With HSE06, we obtain for the (110) NaCl-type lithium hydride surface (18.3-Å-thick slab) a calculated band gap of 3.95 eV.